amorphous Ga-Zn oxide (Ga:Zn = 1:5), Zn atom (bonded to 4 O; 2.12 Å from the defect) at an O vacancy (charge +2; the missing O was bonded to 4 Zn; nearest metals Zn at 2.1 Å, Zn at 2.4 Å, Zn at 2.5 Å, Zn at 2.5 Å and Zn at 3.0 Å); LAK on r2SCAN geometries (remark: such values missed their lab check; a learned potential made the glass); C_Q (e²qQ/h) of ⁶⁷Zn -20.8 MHz
amorphous In-Zn oxide (In:Zn = 1:3), Zn atom (bonded to 4 O; 3.22 Å from the defect) at an O vacancy with one H 2.2 Å away (charge -1; as H on metal; the missing O was bonded to 1 In and 3 Zn; the metals nearest to the vacant site are Zn at 1.6 Å, In at 1.9 Å, Zn at 2.1 Å, Zn at 2.2 Å and Zn at 3.2 Å); r2SCAN (remark: such values missed their lab check; a learned potential made the glass; the structure isn't a minimum in HSE06; it may ionize in a larger cell; metals trap two of the electrons, and in HSE06 such forms are almost never as stable as charge +1); C_Q (e²qQ/h) of ⁶⁷Zn 23.5 MHz; asymmetry ηQ of the quadrupole coupling tensor 0.65
amorphous Ga-Zn oxide (Ga:Zn = 1:2), Zn atom (neighbours O at 1.86, 1.99 and 2.07 Å; H at 1.67 Å; nearest metal Zn at 2.56 Å; 1.67 Å from the defect) at an O vacancy holding two H (charge 0; as two H on metals; the missing O was bonded to 1 Ga and 3 Zn; nearest metals Zn at 2.0 Å, Ga at 2.2 Å, Zn at 2.3 Å, Zn at 2.3 Å and Ga at 3.3 Å); LAK on r2SCAN geometries (remark: such values missed their lab check; a learned potential made the glass); C_Q (e²qQ/h) of ⁶⁷Zn -26.8 MHz; asymmetry ηQ of the quadrupole coupling tensor 0.66
amorphous In-Ga-Zn oxide (In:Ga:Zn = 2:1:3), Zn atom (bonded to 3 O; 3.69 Å from the defect) at an O vacancy (charge 0; the missing O was bonded to 3 In and 1 Zn; nearest metals In at 2.2 Å, In at 2.3 Å, Zn at 2.4 Å, Zn at 3.2 Å and Zn at 3.2 Å); r2SCAN (remark: such values missed their lab check; a learned potential made the glass; it may ionize in a larger cell; includes a lasting rearrangement of the glass); C_Q (e²qQ/h) of ⁶⁷Zn -18.7 MHz; asymmetry ηQ of the quadrupole coupling tensor 0.47